Q: What does r²SCAN give for CeCoPH (space group P4/nmm)?
A: The net moment is 0.03 μB/atom.

Task: estimate the r²SCAN result for MoFeNiRh (space group I-4m2).
Answer: net moment 0.66 μB/atom

Task: estimate the r²SCAN+U result for Fr4PuO5 (space group I4, no. 79).
Answer: net moment 0.00 μB/atom

Q: What does r²SCAN give for Gd2Sc2Si2C (space group I4/mmm, no. 139)?
A: The net moment is 0.00 μB/atom.

Q: What does r²SCAN+U give for olivine-type CaMnGeO4?
A: The net moment is 0.00 μB/atom.

Task: estimate the r²SCAN result for UCo6Ge6 (space group P6/mmm, no. 191).
Answer: net moment 0.22 μB/atom

Task: estimate the r²SCAN result for CuNi4InSe8 (space group F-43m, no. 216).
Answer: net moment 0.29 μB/atom

Task: estimate the r²SCAN+rVV10 result for C11H13CuN5O4 (space group P-1, no. 2).
Answer: net moment 0.00 μB/atom

Q: What does r²SCAN give for ScCo4Ga3 (space group P4/mmm, no. 123)?
A: The net moment is 0.00 μB/atom.

Q: What does r²SCAN give for Ni6RhPd (space group P4/mmm, no. 123)?
A: The net moment is 0.77 μB/atom.

Task: estimate the r²SCAN result for ScNi3 (space group Pm-3m, no. 221).
Answer: net moment 0.15 μB/atom

Task: estimate the r²SCAN result for YCrAl5 (space group P4/mmm, no. 123).
Answer: net moment 0.41 μB/atom

Task: estimate the r²SCAN+rVV10 result for Sc3In3UTe8 (space group R-3m, no. 166).
Answer: net moment 0.16 μB/atom

Task: estimate the r²SCAN result for Sc2Mo4Ni3C3 (space group C2/c).
Answer: net moment 0.12 μB/atom

Q: What does r²SCAN give for GdY2Pd3In3 (space group Amm2, no. 38)?
A: The net moment is 0.84 μB/atom.

Q: What does r²SCAN+U+rVV10 give for HgMnTiI6 (space group P312, no. 149)?
A: The net moment is 0.00 μB/atom.

Task: estimate the r²SCAN+U result for Cs2NaUBr6 (space group Fm-3m, no. 225).
Answer: net moment 0.30 μB/atom

Q: What does r²SCAN give for LaNiOs (space group Imma, no. 74)?
A: The net moment is 0.03 μB/atom.

Q: What does r²SCAN give for RhVO4 (space group Cmmm, no. 65)?
A: The net moment is 0.03 μB/atom.

Q: What does r²SCAN+U give for In6PuO12 (space group R-3)?
A: The net moment is 0.11 μB/atom.

Task: estimate the r²SCAN result for Pa2AmO6 (space group P-3m1, no. 164).
Answer: net moment 0.00 μB/atom

Task: estimate the r²SCAN+U result for Fe3V5O16 (space group P2).
Answer: net moment 0.12 μB/atom

Task: estimate the r²SCAN result for Ti3MnPd4 (space group P4/mmm, no. 123).
Answer: net moment 0.26 μB/atom

Task: estimate the r²SCAN result for Rh2Pt5Cu2 (space group C2/m).
Answer: net moment 0.00 μB/atom